- Sr3Cu4Ge4 (Immm): r²SCAN formation energy -0.33 eV per atom
- NaCuS2 (P21/c): r2SCAN+rVV10 formation energy -0.58 eV per atom
- nickel arsenate (Cmce): r2SCAN+U formation energy -1.42 eV per atom; vs experimental value: Ni3(AsO4)2 (phase not stated): formation enthalpy -1849.3 kJ/mol (298.15 K)
- palladium dioxide (P4$_{2}$/mnm): r²SCAN formation energy -0.40 eV per atom
- Cs2Pt3S4 (Fmmm): r²SCAN formation energy -0.90 eV per atom
- V$_{3}$MoO$_{6}$ (R3): r2SCANh formation energy -2.57 eV per atom
- Th$_{3}$Mg$_{2}$Zn$_{9}$ (Immm): r²SCAN formation energy -0.29 eV per atom
- Mn$_{3}$Pt$_{7}$ (C2/m): r²SCAN formation energy -0.55 eV per atom
- Ca$_{2}$Mg(CO$_{3}$)$_{3}$ (P31c): r²SCAN formation energy -2.35 eV per atom
- Ca$_{5}$GeSi$_{2}$ (I4/mcm): r²SCAN formation energy -0.64 eV per atom
- Sc$_{5}$Bi$_{3}$ (Pnma): r²SCAN formation energy -0.71 eV per atom
- D022-MgAl$_{3}$ (I4/mmm): GGA-PBEsol formation energy 0.01 eV per atom
- PdSeS (P2$_{1}$2$_{1}$2$_{1}$): r2SCAN+rVV10 formation energy -0.32 eV per atom
- ZrNbH4 (P4/mmm): r²SCAN formation energy -0.44 eV per atom
- antifluorite Na2S (Fm-3m): r2SCAN+rVV10 formation energy -1.29 eV per atom; vs experimental value: formation enthalpy -1.26 eV/atom (298 K)
- PdInSb (F$\bar{4}$3m): r2SCAN+rVV10 formation energy -0.40 eV per atom
- ScTi$_{2}$N$_{3}$ (P$\bar{3}$m1): r²SCAN formation energy -2.02 eV per atom
- Ti$_{6}$Ga$_{2}$C (P4/mmm): GGA-PBEsol formation energy -0.52 eV per atom
- In3AsP2 (Cc): r2SCAN+rVV10 formation energy -0.35 eV per atom
- ScMn$_{2}$B$_{2}$ (I4/mmm): r²SCAN formation energy -0.49 eV per atom
- MgMnF5 (C2/c): r2SCAN+U formation energy -3.14 eV per atom
- La$_{2}$IrGe$_{3}$ (P6/mmm): r²SCAN formation energy -0.94 eV per atom
- Ti3NbC4 (R-3m): r²SCAN formation energy -0.91 eV per atom
- ZnAsP (I212121): r²SCAN formation energy -0.17 eV per atom